First-principles data

We ran DFT-PBEsol on randomly distributed As_W substitutional defects in wolfram (#229) (3.0 per 100 lattice sites) and found that its shortest As–As distance is 2.98 Å, its smallest separation between any arsenic atom and its nearest tungsten neighbour is 2.62 Å and its shortest W–W distance is 2.67 Å.